Y4PdCu2Zn (R-3m) by BEEF-vdW -> average volume per atom 22.0 A^3/atom
SrPdBr6 (R-3) by PET-OMat-S (machine-learned potential) -> elastic stiffness constant C44 9.12 GPa, Hill-averaged Poisson ratio 0.350, polycrystalline longitudinal elastic wave velocity vl 2.442 km/s, vt (polycrystal) 1.173 km/s, Debye temperature ΘD from the average sound velocity 123.9 K